Calculated properties

Within r2SCAN, As1 Nb3 P3 Ta1 [Cm, monoclinic] (biaxially strained by -3% in the (001) plane) is found to have a lattice constant a of 11.63 Å, a cell parameter along the b axis of 3.253 Å, a lattice parameter c of 6.913 Å, a crystal density of 8.287 g/cm³, a mean NN distance of 2.507 Å and a shortest Ta–neighbor distance in the first coordination shell of 2.492 Å.
Within HSE06, As1 B2 Sb1 [Cm, monoclinic] ([100] axis strained uniaxially by +1%) is found to have a lattice constant a of 13.28 Å, a cell parameter along the b axis of 3.519 Å, a lattice parameter c of 8.430 Å, a crystal density of 5.745 g/cm³, a mean NN distance of 2.121 Å and a shortest As–neighbor distance in the first coordination shell of 2.034 Å.
Al6 Co5 Pt1 [Cmmm, orthorhombic] (under 8 GPa pressure) was studied in r2SCAN, where its lattice constant a equals 4.005 Å, its cell parameter along the b axis equals 12.02 Å, its lattice parameter c equals 5.706 Å, its crystal density equals 7.881 g/cm³, its mean NN distance equals 2.414 Å and its shortest Co–neighbor distance in the first coordination shell equals 2.396 Å.
Within r2SCAN+rVV10, B2 In1 N3 [P6_3/m, hexagonal] (under 1 GPa pressure) is found to have a lattice constant a of 4.875 Å, a lattice parameter c of 6.254 Å, a crystal density of 4.605 g/cm³, a mean NN distance of 1.558 Å, a shortest N–neighbor distance in the first coordination shell of 1.464 Å and a maximum first-shell bond length around nitrogen of 1.468 Å.
C1 Ge2 Si11 [Imm2, orthorhombic] (biaxially strained by +2.4% in the (100) plane) was studied in r2SCAN, where its lattice constant a equals 3.845 Å, its cell parameter along the b axis equals 3.717 Å, its lattice parameter c equals 38.24 Å, its crystal density equals 2.833 g/cm³, its mean NN distance equals 2.306 Å and its shortest C–neighbor distance in the first coordination shell equals 2.114 Å.
Within r2SCAN, Cd8Pb [I4/mmm] (remark: doubtful: the k-mesh, or the interpolation on it, may be too coarse) is found to have a lattice constant a of 9.544 Å and a lattice parameter c of 4.539 Å.
Within PBEsol, Fe6 Si1 Sn1 [P4/mmm, tetragonal] is found to have a lattice constant a of 3.964 Å, a lattice parameter c of 6.046 Å, a crystal density of 8.423 g/cm³, a mean NN distance of 2.455 Å, a shortest Fe–neighbor distance in the first coordination shell of 2.415 Å and a maximum first-shell bond length around iron of 3.023 Å.
BaSr3SeTe3 [Amm2] (-1% biaxial strain in the (010) plane) was studied in HSE06, where its lattice constant a equals 4.667 Å, its cell parameter along the b axis equals 13.45 Å, its lattice parameter c equals 9.351 Å, its crystal density equals 4.878 g/cm³, its mean NN distance equals 3.271 Å and its shortest Ba–neighbor distance in the first coordination shell equals 3.286 Å.
Fe2 In1 Y2 [Cmmm, orthorhombic] (biaxially strained by +0.8% in the (010) plane) was studied in r2SCAN, where its lattice constant a equals 3.727 Å, its cell parameter along the b axis equals 13.43 Å, its lattice parameter c equals 4.172 Å, its crystal density equals 6.430 g/cm³, its mean NN distance equals 2.570 Å and its shortest Fe–neighbor distance in the first coordination shell equals 2.105 Å.
MoPd8 [I4/mmm] (-1.5% biaxial strain in the (001) plane) was studied in r2SCAN, where its lattice constant a equals 8.139 Å, its lattice parameter c equals 3.997 Å, its crystal density equals 11.88 g/cm³, its mean NN distance equals 2.660 Å, its shortest Mo–neighbor distance in the first coordination shell equals 2.666 Å and its maximum first-shell bond length around molybdenum equals 2.741 Å.
Within PBEsol, Co1 Fe2 Mn1 Ni1 [Fmm2, orthorhombic] ([010] axis strained uniaxially by -1%) is found to have a lattice constant a of 2.870 Å, a cell parameter along the b axis of 3.825 Å, a lattice parameter c of 19.41 Å, a crystal density of 8.862 g/cm³, a mean NN distance of 2.391 Å and a shortest Fe–neighbor distance in the first coordination shell of 2.391 Å.
ZrNiAs [Cmcm] (+0.8% biaxial strain in the (001) plane) was studied in r2SCAN+D3(BJ), where its lattice constant a equals 3.643 Å, its cell parameter along the b axis equals 14.13 Å, its lattice parameter c equals 3.891 Å, its crystal density equals 7.456 g/cm³, its mean NN distance equals 2.404 Å and its shortest As–neighbor distance in the first coordination shell equals 2.228 Å.
Within HSE06, Be2 F5 K1 [C2, monoclinic] ([001] axis strained uniaxially by -1%) is found to have a lattice constant a of 8.081 Å, a cell parameter along the b axis of 4.508 Å, a lattice parameter c of 6.013 Å, a crystal density of 2.311 g/cm³, a mean NN distance of 1.672 Å and a shortest F–neighbor distance in the first coordination shell of 1.488 Å.
Within r2SCAN+D3(BJ), Cu2 Te1 [Cmcm, orthorhombic] is found to have a lattice constant a of 4.072 Å, a cell parameter along the b axis of 14.18 Å, a lattice parameter c of 3.961 Å, a crystal density of 7.395 g/cm³, a mean NN distance of 2.501 Å and a shortest Te–neighbor distance in the first coordination shell of 2.541 Å. As measured, Cu2 Te1 (hexagonal, P6/mmm) has a density of 7.41 g/cm³ (calculated density).
Cd5 Hg2 Te7 [R3m, rhombohedral] (biaxially strained by +3% in the (0001) plane) was studied in r2SCAN, where its lattice constant a equals 4.784 Å, its lattice parameter c equals 77.63 Å, its crystal density equals 6.011 g/cm³, its mean NN distance equals 2.852 Å, its shortest Cd–neighbor distance in the first coordination shell equals 2.845 Å and its maximum first-shell bond length around cadmium equals 2.889 Å.
ZrSnTe4 [Cmc21] (at 1.5 GPa) was studied in r2SCAN+rVV10, where its lattice constant a equals 4.045 Å, its cell parameter along the b axis equals 15.94 Å, its lattice parameter c equals 11.34 Å, its crystal density equals 6.540 g/cm³, its mean NN distance equals 2.825 Å and its mean distance d_avg of the 4 nearest atoms from the Sn site equals 2.865 Å.